| Compound | Symmetry | Case | Functional | Remark | Result |
|---|---|---|---|---|---|
| Mn4VFeAl2 | P4/mmm | - | WC | doubtful: it includes the strain energy of another functional's geometry | energy of mixing from Mn2FeAl and Mn2VAl in the Fm-3m structure -26.03 meV/atom |
| tetragonal Mg3AuZn2 | P4/mmm | (110) facet, t_film = 4.7 Å | GGA-PBEsol | doubtful | density of states within about 0.2 eV of the Fermi level 0.414 states/eV per atom |
| tetragonal ordered BaMg0.75Zn0.25 | P4/mmm | gallium-on-zinc substitution, substituted fraction x = 1/4 | r2SCAN+SOC | - | density of states within about 0.4 eV of the Fermi level 0.881 states/eV per atom |
| tetragonal BeCu2Cl4 | I-42m | - | TASK | - | hole mass (harmonic mean over directions) 2.732 m_e |
| In2S2Se | - | antimony-on-selenium substitution in a sheet, with 11.1% antimony | GGA-PBEsol | doubtful | net spin moment of the cell 1 μB |
| monoclinic Ba2CPNBr2 | Cm | - | GGA-PBEsol | - | formation energy -1.3 eV/atom |
| tetragonal Tl2HgSnTe4 | I-42m | (100) facet, t_film = 12.6 Å | HSE | - | surface energy 0.1 J/m2 |
| hexagonal Mg2Mo3O8 | P6_3mc | - | HSE | doubtful: it includes the strain energy of another functional's geometry | formation energy -2.2 eV/atom |
| Sr4MgZnSb3As | Cm | - | HSE | - | energy of mixing from Sr4MgZnSb4 and Sr4MgZnAs4 in the Cm structure -0.848 meV/atom |
| orthorhombic ordered Mg0.5Cd0.5Se | Pmc2_1 | neutral vacant selenium site (site 2 of 2), periodic cell with 32 atoms | GGA-PBEsol | - | mean outward shift of the defect site's first shell of neighbours -0.322 Å; largest shift of a host atom 0.751 Å |
| B2 YIn | Pm-3m | hafnium-on-yttrium substitution, substituted fraction x = 1/16 | HSEsol | - | density of states within about 0.4 eV of the Fermi level 0.479 states/eV per atom |
| monoclinic ordered In0.625Ga0.375As0.625Sb0.375 | Cm | neutral arsenic on the gallium site (site 2 of 3), periodic cell with 48 atoms | r²SCAN | - | mean outward shift of the defect site's first shell of neighbours 0.124 Å; largest shift of a host atom 0.194 Å |
| tetragonal PtCu2 | I4_1/amd | (001) facet, t_film = 16.7 Å | r2SCAN+SOC | - | density of states within about 0.2 eV of the Fermi level 0.501 states/eV per atom |
| cubic PdNi7 | Fm-3m | neutral palladium on the nickel site (next to 12 Ni), supercell of 32 atoms, under nickel-rich conditions | HSE | doubtful: it includes the strain energy of another functional's geometry | formation energy 1.5 eV |
| trigonal CoAg | P-3m1 | gold-on-silver substitution, substituted fraction x = 1/18 | r²SCAN | doubtful: the cells may differ in a second way, such as a distortion that only some of them made, so their differences needn't come from the stated change | density of states within about 0.4 eV of the Fermi level 0.614 states/eV per atom; spin polarisation near the Fermi level -57.41 %; net spin moment of the cell 33.83 μB; largest spin moment on one atom 2.063 μB |
| Co2Pd2Ni5 | - | (100) thin film, ~10 Å thick, indexed on the ordered crystal's axes | HSE | - | net magnetic moment 1.1 μB/atom |